Computed values

Q: What does rev-vdW-DF2 give for an ordered monolayer of the sulfonic acid C8H18O3S (R-SO3H → RSO3* + H*, R = octyl, H* on a surface anion) on clean rutile GeO2(110) (remark: not checked against measurements; sensitive to the slab's thickness; a small difference, which magnifies errors; at one density or more, not every molecule is bonded to the surface)?
A: The reaction energy per additional molecule as coverage goes from 3.74 to 4.20 nm⁻² (negative if favourable) is -1.2 eV.

Q: What does rev-vdW-DF2 give for an ordered monolayer of the thiol C12H23F3S (R-SH → RS* + ½ H2, R = 12,12,12-trifluorododecyl) on adsorbate-free Pt(111) surface (remark: not checked against measurements; a small difference, which magnifies errors)?
A: The reaction energy per additional molecule as coverage goes from 3.75 to 4.28 nm⁻² (negative if favourable) is -1.8 eV and the reaction energy per additional molecule as coverage goes from 4.28 to 5.00 nm⁻² (negative if favourable) is -1.3 eV.

Q: What does BEEF-vdW on rev-vdW-DF2 geometries give for an ordered monolayer of the amine C6H7N (R-NH2 → RNH2*, R = phenyl) on bare tetragonal SrTiO3(001), TiO2-ended (remark: not checked against measurements; a small difference, which magnifies errors)?
A: The reaction energy per additional molecule as coverage goes from 2.20 to 3.30 nm⁻² (negative if favourable) is -0.8 eV.

Task: estimate the rev-vdW-DF2 result for an ordered monolayer of the carboxylic acid C19H38O2 (R-COOH → RCOO* + ½ H2, R = octadecyl) on adsorbate-free Nb(110) surface (remark: not checked against measurements; a small difference, which magnifies errors; at one density or more, a carboxylate has bent over, and binds through its carbon too).
Answer: reaction energy per additional molecule as coverage goes from 3.72 to 4.34 nm⁻² (negative if favourable) -3.5 eV and reaction energy per additional molecule as coverage goes from 4.34 to 5.21 nm⁻² (negative if favourable) -3.4 eV

Q: What does BEEF-vdW on rev-vdW-DF2 geometries give for an ordered monolayer of the carboxylic acid C7HF5O2 (R-COOH → RCOO* + H*, R = pentafluorophenyl, H* on a surface anion) on bare monoclinic HfO2(001) (remark: not checked against measurements; the surface may rebuild to a lower form; a small difference, which magnifies errors; at one density or more, includes a rearrangement of the surface; at one density or more, the reference surface relaxed to a lower form)?
A: The reaction energy per additional molecule as coverage goes from 1.90 to 2.53 nm⁻² (negative if favourable) is -2.5 eV.

Task: estimate the rev-vdW-DF2 result for an ordered monolayer of the thiol C4H10S (R-SH → RS* + H*, R = butyl, H* on a surface anion) on bare (100) surface of MgO (remark: not checked against measurements; a small difference, which magnifies errors; at one density or more, protons moved, so the layer isn't quite the equation's product).
Answer: reaction energy per additional molecule as coverage goes from 3.25 to 3.79 nm⁻² (negative if favourable) -0.3 eV and reaction energy per additional molecule as coverage goes from 3.79 to 4.55 nm⁻² (negative if favourable) -1.3 eV

Task: estimate the optB88-vdW on rev-vdW-DF2 geometries result for an ordered monolayer of the thiol C11H24S (R-SH → RS* + H*, R = undecyl, H* on a surface anion) on clean rutile TiO2(110) (remark: not checked against measurements; sensitive to the slab's thickness; a small difference, which magnifies errors; at one density or more, not every molecule is bonded to the surface; at one density or more, protons moved, so the layer isn't quite the equation's product).
Answer: reaction energy per additional molecule as coverage goes from 3.49 to 5.23 nm⁻² (negative if favourable) -1.6 eV

Task: estimate the BEEF-vdW on rev-vdW-DF2 geometries result for an ordered monolayer of the phosphonic acid C11H25O4P (R-PO(OH)2 → RPO3H* + ½ H2, R = 11-hydroxyundecyl) on bare (100) surface of TiN (remark: not checked against measurements; a small difference, which magnifies errors).
Answer: reaction energy per additional molecule as coverage goes from 3.20 to 3.74 nm⁻² (negative if favourable) -3.4 eV and reaction energy per additional molecule as coverage goes from 3.74 to 4.48 nm⁻² (negative if favourable) -3.5 eV

Task: estimate the optB88-vdW on rev-vdW-DF2 geometries result for an ordered monolayer of the carboxylic acid C8H8O2 (R-COOH → RCOO* + H*, R = benzyl, H* on a surface anion) on bare wurtzite ZnO(10-10) (remark: not checked against measurements; a small difference, which magnifies errors).
Answer: reaction energy per additional molecule as coverage goes from 2.39 to 2.98 nm⁻² (negative if favourable) -2.2 eV and reaction energy per additional molecule as coverage goes from 2.98 to 3.98 nm⁻² (negative if favourable) -2.2 eV

Task: estimate the BEEF-vdW on rev-vdW-DF2 geometries result for an ordered monolayer of the sulfonic acid C18H38O3S (R-SO3H → RSO3* + ½ H2, R = octadecyl) on bare (110) surface of NiAl (remark: not checked against measurements; a small difference, which magnifies errors).
Answer: reaction energy per additional molecule as coverage goes from 3.46 to 4.33 nm⁻² (negative if favourable) -3.8 eV

Q: What does rev-vdW-DF2 give for an ordered monolayer of the phosphonic acid C2H7O3P (R-PO(OH)2 → RPO3H* + H*, R = ethyl, H* on a surface anion) on bare (10-10) surface of AlN (remark: not checked against measurements; a small difference, which magnifies errors; at one density or more, protons moved, so the layer isn't quite the equation's product)?
A: The reaction energy per additional molecule as coverage goes from 2.59 to 3.24 nm⁻² (negative if favourable) is -7.2 eV.

Task: estimate the r2SCAN+rVV10 on rev-vdW-DF2 geometries result for an ordered monolayer of the aminosilane C10H12F5NSi (O-H* + R-SiMe2(NMe2) → O-SiMe2R* + HNMe2, R = pentafluorophenyl) on hydroxylated α-quartz SiO2(0001) (9.7 geminal silanols/nm²) (remark: not checked against measurements; a small difference, which magnifies errors).
Answer: reaction energy per additional molecule as coverage goes from 1.95 to 2.44 nm⁻² (negative if favourable) 0.1 eV